{"compound": "Cu2SO4 (cuprous sulfate)", "space_group": "Fddd", "method": "r2SCAN+D4", "crystallographic density Dx [g/cm³]": 4.32, "energy above the lowest-energy combination of other phases [meV atom⁻¹]": 83, "measured": "density = 3.605 g/cm³"}
{"compound": "Ni3Ir5", "space_group": "P-4m2", "method": "r²SCAN", "crystallographic density Dx [g/cm³]": 18.22, "atomisation energy per atom [eV atom⁻¹]": 6.18, "DOS(EF) [per eV per atom]": 0.848}
{"compound": "La3CuBeS6", "space_group": "P6_3", "method": "r²SCAN", "crystallographic density Dx [g/cm³]": 4.10, "energy above the lowest-energy combination of other phases [meV atom⁻¹]": 96, "atomisation energy per atom [eV atom⁻¹]": 5.27}
{"compound": "NbIO6", "space_group": "P2_1", "method": "r2SCAN+D4", "crystallographic density Dx [g/cm³]": 5.29, "energy above the lowest-energy combination of other phases [meV atom⁻¹]": 73}
{"compound": "Bi2Pd2Pt7Te6", "space_group": "R3m", "method": "r2SCAN+rVV10", "crystallographic density Dx [g/cm³]": 12.03, "energy above the lowest-energy combination of other phases [meV atom⁻¹]": 27, "atomisation energy per atom [eV atom⁻¹]": 4.54, "DOS(EF) [per eV per atom]": 0.37}
{"compound": "PbHfO4", "space_group": "P-421m", "method": "r2SCAN+rVV10", "crystallographic density Dx [g/cm³]": 9.43, "atomisation energy per atom [eV atom⁻¹]": 5.92}
{"compound": "LaGdCu4", "space_group": "P6/mmm", "method": "r²SCAN", "crystallographic density Dx [g/cm³]": 7.79, "energy above the lowest-energy combination of other phases [meV atom⁻¹]": 2, "atomisation energy per atom [eV atom⁻¹]": 4.12, "DOS(EF) [per eV per atom]": 0.56}
{"compound": "LaScS3", "space_group": "Pnma", "method": "r2SCAN+rVV10", "crystallographic density Dx [g/cm³]": 4.11, "energy above the lowest-energy combination of other phases [meV atom⁻¹]": -25, "atomisation energy per atom [eV atom⁻¹]": 5.95}